First-principles data

GGA-PBEsol gives Al₃GaNb₂Sb₄Sc₂ [Cm] a formation energy of -0.32 eV per atom.